DFT results

Task: estimate the HSE06 on r2SCAN geometries result for Cd_i in CDO (SiCOH), CH3/Si = 2/3 (Fermi level in the centre of the gap) (remark: not checked against measurements; the glass is a bond-switching model; no lower charge was tried).
Answer: energetically favored charge state 0.00 e

Task: estimate the PBEsol on r2SCAN geometries result for interstitially incorporated Mo in amorphous Ta2O5 (Fermi level in the centre of the gap) (remark: not checked against measurements; a learned potential made the glass).
Answer: energetically favored charge state 5 e

Q: What does r2SCAN+rVV10 on r2SCAN geometries give for an interstitial Rb atom in amorphous hydrogenated silicon nitride, a-SiN:H, containing 20 at.% H (Fermi level in the centre of the gap) (remark: not checked against measurements; the glass is a bond-switching model; the guest binds to a flaw of the glass in some cells)?
A: The energetically favored charge state is 1 e.

Task: estimate the HSE06 on r2SCAN geometries result for Ti on Si's site at the 30° Shockley partial in Si [Fd-3m, cubic] (Burgers vector 1/6⟨112⟩, line along ⟨110⟩, glide plane (111), core structure: glide set, with its core atoms paired along the line, one defect per 15.4 Å of line) (remark: not checked against measurements).
Answer: equilibrium charge state q at the dislocation core for E_F = E_VBM + E_g/2 0.00 e, stable q (bulk site, E_F − E_V = E_g/2) 0.00 e and (0/-1) transition level above the bulk valence band maximum for the defect in bulk material 0.96 eV

Q: What does r2SCAN+rVV10 on r2SCAN geometries give for an extra Cu atom in amorphous Hf2Si2O5N2 (Fermi level at mid-gap) (remark: not checked against measurements; a learned potential made the glass)?
A: The energetically favored charge state is 1 e.

Q: What does PBEsol on r2SCAN geometries give for interstitially incorporated Sc in amorphous Si3N4 (Fermi level in the centre of the gap) (remark: not checked against measurements; a learned potential made the glass; the guest binds to a flaw of the glass in some cells)?
A: The energetically favored charge state is 1 e.

Task: estimate the r2SCAN+rVV10 on r2SCAN geometries result for interstitially incorporated Ca in amorphous Si4O5N2 (Fermi level in the centre of the gap) (remark: not checked against measurements; a learned potential made the glass; no lower charge was tried).
Answer: energetically favored charge state 0.00 e

Q: What does r2SCAN give for interstitial Cu in low-density vitreous SiO2 (Fermi level in the centre of the gap) (remark: not checked against measurements; the glass is a bond-switching model)?
A: The energetically favored charge state is 1 e.

Q: What does HSE06 on r2SCAN geometries give for the N vacancy at the threading mixed (a+c) dislocation in AlN [P63mc, hexagonal] (1/3⟨11-23⟩ dislocation on (1-100), line parallel to [0001], energetically preferred core among those found, defect–defect distance along the line 10.0 Å) (remark: not checked against measurements)?
A: The equilibrium charge state q at the dislocation core for E_F = E_VBM + E_g/2 is 1 e, the stable q (bulk site, E_F − E_V = E_g/2) is 1 e, the charge transition level ε(+3/+2) at the dislocation core, relative to the bulk VBM is 1.98 eV, the charge transition level ε(+2/+1) at the dislocation core, relative to the bulk VBM is 1.99 eV, the charge transition level ε(+1/-1) at the dislocation core, relative to the bulk VBM is 3.54 eV and the charge transition level ε(-1/-2) at the dislocation core, relative to the bulk VBM is 3.93 eV.

Q: What does r2SCAN+rVV10 on r2SCAN geometries give for an extra K atom in borophosphosilicate glass with three B and two P to 14 Si (Fermi level at mid-gap) (remark: not checked against measurements; the glass is a bond-switching model)?
A: The energetically favored charge state is 1 e.

Task: estimate the r2SCAN+rVV10 on r2SCAN geometries result for interstitially incorporated Al in amorphous La2Si2O7 (Fermi level in the centre of the gap) (remark: not checked against measurements; a learned potential made the glass).
Answer: energetically favored charge state 3 e

Task: estimate the HSE06 on r2SCAN geometries result for interstitial Ni at the Si core of the basal 90° Shockley partial in SiC [P63mc] (4H polytype, Burgers vector 1/3⟨1-100⟩, line along ⟨11-20⟩, glide plane (0001), core structure: glide set, with the double-period reconstruction, one defect per 12.3 Å of line) (remark: not checked against measurements).
Answer: equilibrium charge state q at the dislocation core for E_F = E_VBM + E_g/2 0.00 e, stable q (bulk site, E_F − E_V = E_g/2) 0.00 e, charge transition level ε(+2/+1) at the dislocation core, relative to the bulk VBM 0.91 eV, charge transition level ε(+1/0) at the dislocation core, relative to the bulk VBM 1.39 eV, charge transition level ε(0/-1) at the dislocation core, relative to the bulk VBM 2.58 eV and charge transition level ε(-1/-2) at the dislocation core, relative to the bulk VBM 2.78 eV

Q: What does r2SCAN give for an extra Rb atom in amorphous Al2O3 (Fermi level at mid-gap) (remark: not checked against measurements; a learned potential made the glass)?
A: The energetically favored charge state is 1 e.

Task: estimate the r2SCAN result for an extra Zn atom in amorphous InGaZnO4 (Fermi level at mid-gap) (remark: not checked against measurements; a learned potential made the glass).
Answer: energetically favored charge state 2 e

Q: What does HSE06 on r2SCAN geometries give for interstitial H at the Ga core of the 30° Shockley partial in GaAs [F-43m, cubic] (Burgers vector 1/6⟨112⟩, line along ⟨110⟩, glide plane (111), core structure: glide set, with its core atoms paired along the line, one defect per 16.0 Å of line) (remark: not checked against measurements)?
A: The equilibrium charge state q at the dislocation core for E_F = E_VBM + E_g/2 is 1 e, the stable q (bulk site, E_F − E_V = E_g/2) is 1 e and the (+1/-1) transition level above the bulk valence band maximum for the defect in bulk material is 0.91 eV.

Q: What does HSE06 on r2SCAN geometries give for an additional Sb atom in carbon-doped oxide (SiCOH) with one methyl per Si atom (Fermi level in the centre of the gap) (remark: not checked against measurements; the glass is a bond-switching model)?
A: The energetically favored charge state is 0.00 e.

Q: What does r2SCAN+rVV10 on r2SCAN geometries give for an isolated Al atom dissolved in a-SiOₓ of composition x = 1.75 (Fermi level in the centre of the gap) (remark: not checked against measurements; the glass is a bond-switching model)?
A: The energetically favored charge state is 1 e.

Task: estimate the DD-PBE0 on r2SCAN geometries result for Mo interstitial in amorphous SiOCN with an H content of 11% (Fermi level in the centre of the gap) (remark: not checked against measurements; the glass is a bond-switching model; no lower charge was tried).
Answer: energetically favored charge state 0.00 e

Q: What does r2SCAN give for an excess Cd atom dissolved in fluorosilicate glass (SiOF) at 7% F (Fermi level in the centre of the gap) (remark: not checked against measurements; the glass is a bond-switching model; no lower charge was tried)?
A: The energetically favored charge state is 0.00 e.

Q: What does HSE06 on r2SCAN geometries give for an interstitial Sr atom in amorphous hydrogenated silicon nitride, a-SiN:H, containing 20 at.% H (Fermi level in the centre of the gap) (remark: not checked against measurements; the glass is a bond-switching model; no lower charge was tried; the guest binds to a flaw of the glass in some cells)?
A: The energetically favored charge state is 0.00 e.

Task: estimate the DD-PBE0 on r2SCAN geometries result for an interstitial Rh atom in amorphous hydrogenated silicon nitride, a-SiN:H, containing 20 at.% H (Fermi level in the centre of the gap) (remark: not checked against measurements; the glass is a bond-switching model; no lower charge was tried).
Answer: energetically favored charge state -1 e

Task: estimate the r2SCAN+rVV10 on r2SCAN geometries result for interstitially incorporated Al in amorphous MgAl2O4 (Fermi level in the centre of the gap) (remark: not checked against measurements; a learned potential made the glass).
Answer: energetically favored charge state 3 e

Q: What does HSE06 on r2SCAN geometries give for an added indium atom in borosilicate glass with B:Si = 4:15 (Fermi level in the centre of the gap) (remark: not checked against measurements; the glass is a bond-switching model)?
A: The energetically favored charge state is 1 e.

Q: What does HSE06 on r2SCAN geometries give for interstitially incorporated Ru in amorphous HfAl2O5 (Fermi level in the centre of the gap) (remark: not checked against measurements; a learned potential made the glass)?
A: The energetically favored charge state is 2 e.

Q: What does r2SCAN+rVV10 on r2SCAN geometries give for interstitially incorporated Na in amorphous ZnSnO3 (Fermi level in the centre of the gap) (remark: not checked against measurements; a learned potential made the glass)?
A: The energetically favored charge state is 1 e.

Task: estimate the r2SCAN result for an extra Ir atom in amorphous Al2O3 (Fermi level at mid-gap) (remark: not checked against measurements; a learned potential made the glass).
Answer: energetically favored charge state 1 e

Q: What does r2SCAN give for Al interstitial in amorphous SiBCN with an H content of 8% (Fermi level in the centre of the gap) (remark: not checked against measurements; the glass is a bond-switching model; the guest binds to a flaw of the glass in some cells)?
A: The energetically favored charge state is 1 e.

Task: estimate the r2SCAN result for an interstitial Mg atom in hydrogenated amorphous silicon containing 10 at.% hydrogen (Fermi level in the centre of the gap) (remark: not checked against measurements; a learned potential made the glass; no lower charge was tried).
Answer: energetically favored charge state 0.00 e

Task: estimate the HSE06 on r2SCAN geometries result for interstitially incorporated Li in amorphous LaAlO3 (Fermi level in the centre of the gap) (remark: not checked against measurements; a learned potential made the glass).
Answer: energetically favored charge state 1 e

Q: What does DD-PBE0 on r2SCAN geometries give for interstitially incorporated Ga in amorphous Si2N2O (Fermi level in the centre of the gap) (remark: not checked against measurements; a learned potential made the glass; the guest binds to a flaw of the glass in some cells)?
A: The energetically favored charge state is 1 e.

Q: What does PBEsol on r2SCAN geometries give for an extra Ba atom in fluorosilicate glass (SiOF) with 7% F (Fermi level at mid-gap) (remark: not checked against measurements; the glass is a bond-switching model)?
A: The energetically favored charge state is 2 e.

Task: estimate the DD-PBE0 on r2SCAN geometries result for interstitially incorporated Mg in amorphous Zr2Al2O7 (Fermi level in the centre of the gap) (remark: not checked against measurements; a learned potential made the glass).
Answer: energetically favored charge state 2 e